First-principles data

Au₂CdSnTe₄ (I4̄2m) by optB88-vdW => density of states N(E) averaged over approximately E_F ± 0.2 eV 0.135 states/eV per atom
Mo2P3 (P-6m2) by rev-vdW-DF2 => ΔH_f -0.58 eV/atom
BaSrCa2P2O (I4mm), -1% uniaxial strain along [001] by HISS => calculated band gap 1.75 eV
Cu₃AgCl₄ (I4̄2m), +1.6% biaxial strain in the (001) plane by MACE-MPA-0+D3(BJ) (machine-learned potential) => strain energy per atom 0.513 meV atom⁻¹, average in-plane stress (σ_xx + σ_yy)/2 (tensile > 0) 0.249 GPa
SrPbC4N4S4 (C2) by SevenNet-l3i5 (machine-learned potential) => G_VRH 9.53 GPa, VRH Young's modulus 25.01 GPa, ν_H 0.313, v_L (polycrystal) 3.339 km/s, transverse sound velocity v_t of the polycrystalline aggregate 1.743 km/s, θ_D from the mean sound velocity 214.1 K
WF₃ (C2/m), +0.8% biaxial strain in the (001) plane by HISS => calculated band gap 1.30 eV
BiSbOS₂ (P4/nmm) by r2SCAN+D3(BJ) => cell volume per atom 20.7 Å³/atom
Ga₇NP₃Sb₃ (R3m) by PET-OMat-S (machine-learned potential) (remark: without LO-TO splitting) => highest Γ-point phonon frequency 543 cm⁻¹
Cu₈Ga (I4/mmm) by DFT (PBEsol) => compression modulus 161 GPa
In₅NAs₄ (R3m) by PET-OMAD-S (machine-learned potential) => frequency of the lowest Γ-point optical mode (negative values denote imaginary frequencies) 29.49 cm⁻¹
Pb₃SiGe₄ (R3m), on the lattice of Sn3SiGe4 by PET-OMAD-S (machine-learned potential) (remark: without LO-TO splitting) => highest Γ-point phonon frequency 371 cm⁻¹
WC-type TaC by DFT (r2SCAN) => a-axis length 3.046 angstrom, unit cell dimension c 2.862 angstrom, density 13.93 g/cm^3, mean nearest-neighbour distance 2.267 angstrom, shortest C–neighbor distance in the first coordination shell 2.267 angstrom, longest C bond length in the first coordination shell 2.267 angstrom [experiment: TaC (Fm-3m): density = 14.48 g/cm³ (theoretical density)]
Ga2SiS (I-42d) by DFT (PBEsol) (remark: doubtful) => average electron effective mass 0.10 m₀
MgTiRhAl (F-43m) by WC => ΔH_f -0.56 eV/atom
CaAlSi (P4/nmm) by PET-OMat-S (machine-learned potential) (remark: without LO-TO splitting) => highest Γ-point phonon frequency 311 cm⁻¹
Na₂Al₂PoTe₃ (Fmm2) by DFT (PBEsol) => ΔH_f -0.60 eV/atom